DFT results

According to hybrid DFT (HSE06), the hydrogen–yttrium complex (Hᵢ–Y_Zr) in baddeleyite (ZrO₂) has a (+/0) defect level above the top of the valence band of 0.35 eV, a (+/0) defect level below the bottom of the conduction band of 4.86 eV, a (0/2-) defect level above the top of the valence band of 4.22 eV and a (0/2-) defect level below the bottom of the conduction band of 0.99 eV.
At the r2SCAN with HSE06 band edges level, a missing yttrium atom in LuY₃O₆ (C2) (site 4c at 0.0 0.28 0.25) shows a (2+/+) defect level above the top of the valence band of 0.87 eV, a (2+/+) defect level below the bottom of the conduction band of 4.72 eV, a (+/0) defect level above the top of the valence band of 1.10 eV, a (+/0) defect level below the bottom of the conduction band of 4.50 eV, a (2-/3-) defect level above the top of the valence band of 1.92 eV and a (2-/3-) defect level below the bottom of the conduction band of 3.67 eV.